An In atom (bonded to 1 H at 2.11 Å and 3 As at 2.56 to 2.58 Å; bonded to the added H; 8.0 Å into the In0.5Ga0.5As from the interface) at interstitial H (charge +1; 9.0 Å into the In0.5Ga0.5As from the interface) in a stack of Al2O3 on As-terminated In0.5Ga0.5As(001) was studied in PBEsol ΔSCF on HSE06 geometries (remark: atoms' shifts narrowly missed their lab check; one small model of the interface; the alloy is an ordered stand-in), where its core-level In 3d binding-energy shift (relative to the same atom without the defect) equals 0.63 eV, its initial-state part of the In 3d shift (relative to the same atom without the defect) equals 0.63 eV and its final-state (screening) part of the In 3d shift (relative to the same atom without the defect) equals 0.00 eV.